Computed values

Q: What does PET-MAD-S 1.6 (machine-learned potential) give for Al7Mg [R-3m, no. 166]?
A: The second-order elastic constant C44 is 36.86 GPa.

Q: What does MACE-MPA-0 (machine-learned potential) give for MgB2TiO6 [R-3]?
A: The second-order elastic constant C44 is 61.94 GPa.

Q: What does MACE-MPA-0 (machine-learned potential) give for GeSi3C3Sn [P3m1, no. 156] (remark: doubtful: it relaxed to a cell whose proportions differ from the given one's by over 8%)?
A: The second-order elastic constant C44 is 38.98 GPa, the Poisson's ratio (Hill) is 0.330, the longitudinal sound velocity vl (polycrystalline) is 6.257 km/s, the transverse sound velocity vt of the polycrystalline aggregate is 3.150 km/s and the ΘD (elastic) is 433.6 K.

Task: estimate the PET-MAD-S 1.6 (machine-learned potential) result for SiGe7 [P3m1].
Answer: second-order elastic constant C44 33.51 GPa